Calculated properties

Within GGA-PBEsol, the (100) surface of ScCu2PS2 (space group I4/mmm) (3.7 Å film) is found to have a specific surface energy of 0.81 J/m^2.
HgTe (space group I-4m2, tetragonal) was studied in r2SCAN+rVV10, where its theoretical Eg equals 0.00 eV. As measured, HgTe (F-43m) has a band gap of 0.0 eV (300 K).
Within EAM (force field), the AgAl5 (001) surface (space group P2/m, monoclinic) (20.8 Å slab) is found to have a specific surface energy of 0.98 J/m^2.
the ordered Ge1.5Si1.5C (11-20) surface (space group P3m1, trigonal) (8.4 Å slab) was studied in GGA-PBE, where its density of states N(E) averaged over approximately EF ± 0.2 eV equals 0.252 states/eV per atom.
A neutral S vacancy (VS) (site 3 of 4) in ordered Hg0.25Zn0.75S (space group Pm, monoclinic) (biaxial ε∥ = +2% in (010) (parent hex. {11-20}), 32 atoms per cell, pure-element chemical potentials) was studied in DFT-LDA (remark: doubtful: it includes the strain energy of another functional's geometry), where its ΔEf equals 4.11 eV.
A neutral O vacancy (3-fold site) in InScO3 (space group P63/mmc) (30-atom cell) was studied in GGA-PBE, where its theoretical max. energy gap near EF equals 1.428 eV and its theoretical E_LUMO − E_HOMO equals 0.224 eV.
Within MEAM (force field), MnFe6 (space group C2/m, monoclinic) is found to have a min. optical phonon freq. at Γ (imag. as negative) of 85.87 cm^-1.
Ga3Al2P2As3 (space group Imm2) was studied in GGA-PBE, where its volume per atom equals 22.5 Å³/atom.